Q: What does HSE06 give for a Pd substitutional on Hf (Pd_Hf) in amorphous Hf0.3333O0.6667 (averaged over sites) (remark: this method missed its lab check; a learned potential made the glass)?
A: The vertical trap level above the valence band edge for q = -1 → -2 is 3.43 eV, the vertical defect level below E_c, charge state -1 to -2 is 2.19 eV, the vertical trap level above the valence band edge for q = -2 → -1 is 0.68 eV, the vertical defect level below E_c, charge state -2 to -1 is 4.94 eV, the vertical trap level above the valence band edge for q = -2 → -3 is 5.11 eV and the vertical defect level below E_c, charge state -2 to -3 is 0.50 eV.